{"formula": "LaScP", "sg": "I4/mmm", "xc": "HSE06", "formation energy from the elements [eV per atom]": -1.17}
{"formula": "V2CdCl6", "sg": "C2/m", "case": "sheet, 1 layer", "xc": "HSE06", "remark": "not the ground state; doubtful: it includes the strain energy of another functional's geometry", "formation energy from the elements [eV per atom]": -1.67}
{"formula": "TiPdSi", "sg": "Pnma", "xc": "r2SCAN+D3(BJ)", "formation energy from the elements [eV per atom]": -0.91}
{"formula": "Li2UN2", "sg": "P-3m1", "xc": "PBEsol", "formation energy from the elements [eV per atom]": -0.94}
{"formula": "AgF2H", "sg": "R-3m", "xc": "revTPSS", "remark": "doubtful: it includes the strain energy of another functional's geometry", "formation energy from the elements [eV per atom]": -1.10}
{"formula": "La3Al2", "sg": "P4/mbm", "xc": "rMS-RPBEl", "formation energy from the elements [eV per atom]": -0.27}
{"formula": "Ti2Al", "sg": "P63/mmc", "xc": "PBEsol", "formation energy from the elements [eV per atom]": -0.31}
{"formula": "MnFeGa", "sg": "I4mm", "xc": "HSE06", "remark": "doubtful: it includes the strain energy of another functional's geometry", "formation energy from the elements [eV per atom]": 0.48}